Calculated properties

Task: estimate the r²SCAN+rVV10 result for SrLaAgTe2Se in Cmcm (for T = 300 K).
Answer: κph 1.3 W/(m K), kL (no isotope scattering) 1.4 W/(m K), lattice thermal conductivity including grain-boundary scattering (100 nm grains) 1.0 W/(m K), lattice thermal diffusivity 1.0 mm²/s, ρc_v 1.33 MJ/(m³ K) and anharmonic phonon linewidth as a percentage of phonon frequency (weighted by heat capacity) 2.5

Task: estimate the r²SCAN result for CoIn3 in P42/mnm.
Answer: electron–phonon mass-enhancement parameter λ 0.20, percentage of the electron-phonon coupling constant λ from the three lowest branches 14 %, superconducting Tc 0.00 K, Tc^aniso 0.00 K, electronic heat capacity coefficient renormalised by electron-phonon coupling 2.5 mJ/(K² mol of formula units) and density of states at the Fermi level for both spins 0.22 per eV per atom